r²SCAN+rVV10 gives LaYGeCl2 in P3m1 a Ge 4s electron count per atom (filled states) of 1.4, a Ge 4s-band center vs. VBM (occupied states) of -7.34 eV, a Ge 4p electron count per atom (filled states) of 3.3, a Ge 4p-band center vs. VBM (occupied states) of -0.97 eV, a Cl 3p electron count per atom (filled states) of 5.4 and a Cl 3p-band center vs. VBM (occupied states) of -4.92 eV.